DFT results

Calculations on an O atom (neighbours Ga at 1.90 Å (which has 4 O), Zn at 1.99 Å (4 O), In at 2.13 Å (6 O), In at 2.20 Å (6 O)) in amorphous In-Ga-Zn oxide (In:Ga:Zn = 1:2:1) (defect-free, quenched sample 4) with LAK ΔSCF on r2SCAN geometries (remark: not checked against measurements; a learned potential made the glass) yield an O 1s core-level binding energy shift relative to the O average in the defect-free film of 0.52 eV.
Calculations on an K atom inserted into amorphous Ta2N (relaxed from the largest voids, mean over sites) with r2SCAN (remark: this method missed its lab check; a learned potential made the glass; single hops understate the barrier to diffusion) yield a minimum single-hop barrier of 2.84 eV and a transition-state solution energy for the easiest hop, relative to bulk potassium of 6.12 eV.
With ωB97M-V//ωB97X-D3(BJ), we obtain for the gas-phase dissociation PO(OMe)2⁻ → P(OMe)2 + O⁻ (remark: not checked against measurements) a dissociation energy (T = 0 K) of 6.20 eV.
Calculations on an isolated pair of neutral B and I atoms (lowest electronic state found, classical scattering by the repulsive part of the potential, by centre-of-mass energy) with scalar-relativistic CCSD(T) (remark: not checked against measurements) yield an elastic momentum-transfer cross section Qm at 100 eV of 2.96 Å², an elastic momentum-transfer cross section Qm at 300 eV of 1.60 Å², an elastic momentum-transfer cross section Qm at 1000 eV of 0.726 Å² and an elastic momentum-transfer cross section Qm at 3000 eV of 0.303 Å².
With r2SCAN on PBEsol geometries, we obtain for randomly placed Al atoms on Ru sites in Ru (space group P63/mmc) (3.1 per 100 lattice sites) an approx. Ru share of PDOS(EF) of 100 % and an approx. Al share of PDOS(EF) of 0.0 %.
With HSE06-D3(BJ)//r2SCAN+rVV10, we obtain for tetrakis(dimethylamido)hafnium adsorbed on a full inhibitor layer of acetic acid (bound by AcOH + OH* → C2H3O2* + H2O; 3.4 per nm²) on amorphous SiO2 surface bearing 4.1 OH groups per nm² (1.45 nm² cell) (remark: not checked against measurements; one patch of a glass that a learned potential made; the slab has a lower form) a ΔE_ads for the molecularly adsorbed state (negative = stable) of -0.97 eV.
With r2SCAN, we obtain for an O atom (bonded to 4 In; 2.39 Å from the defect) at an O vacancy (charge +2; the missing O was bonded to 4 In; nearest metals In at 2.1 Å, In at 2.4 Å, In at 2.6 Å, In at 2.6 Å and Zn at 3.4 Å) in amorphous In-Ga-Zn oxide (In:Ga:Zn = 10:1:1) (remark: such values missed their lab check; a learned potential made the glass) a NQCC C_Q for ¹⁷O of 2.27 MHz and a quadrupolar asymmetry parameter ηQ of 0.88.
With PBE0-D3(BJ)//ωB97X-D3(BJ), we obtain for the gas-phase dissociative electron attachment e⁻ + HfCl3(OSiMe3) → HfCl2(OSiMe3)⁻ + Cl (remark: not checked against measurements) a minimum energy thermochemically required for the reaction at 0 K of 4.35 eV.
Calculations on a ferroelectric Pca2_1 Hf0.5Zr0.5O2(111) film sandwiched between Ru(0001) electrodes under short-circuit conditions (6 cation planes thick, ordered alloy, hcp Ru strained to fit the film, abrupt single-domain model, polarization counted from cubic fluorite, polarized from bottom to top, with one O vacancy just under cation plane 2 from the bottom (by its place in the cubic fluorite), on a site that is fourfold in the bulk, one per 45 Å², neutral cell) with PBEsol on r2SCAN+rVV10 geometries (remark: not checked against measurements) yield a ΔE_vac (ref. O2, 0 K, uncorrected) of 5.75 eV.
Calculations on the aqueous equilibrium [In(H2O)6]³⁺ + Br⁻ ⇌ [InBr(H2O)5]²⁺ + H2O with ωB97M-V/SMD//B3LYP-D4 with no outer waters (remark: this method missed its lab check; the method's mean absolute error on like measurements is 8.1 log units) yield a decadic logarithm of the complexation constant at 25 °C of 11.4 and a ΔrG° at 25 °C of -65.1 kJ/mol.
With ωB97X-D3(BJ), we obtain for the reactant complex of the gas-phase ligand exchange Pt(MeCp)(CH3)3 + AlCl3 → Pt(MeCp)(CH3)2Cl + Al(CH3)Cl2 (singlet) a scissile Pt–C bond distance of 2.05 Å, a Mayer bond order (MBO) of the Pt–C bond cleaved during the reaction of 0.86, a scissile Al–Cl bond distance of 2.10 Å, a Mayer bond order (MBO) of the Al–Cl bond cleaved during the reaction of 1.15, a Pt–Cl distance (bond formed in the reaction) of 4.03 Å and a platinum-chlorine bond order from Mayer analysis for the bond that the reaction forms of 0.02.
With LAK on r2SCAN geometries, we obtain for an O atom (bonded to 1 In and 2 Ga; 2.44 Å from the defect) at interstitial H (charge +1; as a hydroxyl; nearest metals Ga at 2.3 Å, Ga at 2.5 Å, In at 3.2 Å, Ga at 3.4 Å and In at 3.5 Å) in a-InGaZnO4 model prepared by cooling at 270 K/ps (remark: such values missed their lab check; a learned potential made the glass; includes a lasting rearrangement of the glass) a NQCC C_Q for ¹⁷O of 4.39 MHz.
With a collision-limit estimate on r2SCAN-D4//PBE0-D3(BJ), we obtain for the gas-phase reaction HfCp2(OMe)2 → HfCp2(OMe) + OMe (remark: not checked against measurements) an upper bound on log10(k∞/s⁻¹) at 200 °C of -24.5, an upper bound on log10(k∞/s⁻¹) at 300 °C of -16.9 and an upper bound on log10(k∞/s⁻¹) at 400 °C of -11.6.
With r2SCAN, we obtain for Si on C's site next to a vacancy of C in 4H-SiC (space group P63mc) (4H polytype, charge 0, C1 symmetry) a mean Si–Si distance (defect Si to 4 neighbours) of 2.189 Å and a total spin moment m_spin of 0 μ_B.
With ωB97X-D3(BJ), we obtain for gaseous Hacac⁺ (doublet, cation of: acetylacetone (enol)) a bond length r(O-H) of 1.063 Å.
Calculations on an isolated system of one neutral vanadium atom and one neutral technetium atom (lowest electronic state found, spin-unrestricted) with scalar-relativistic r2SCAN yield a twice the total spin projection (2S_z) at 1.6 Å of 0.00.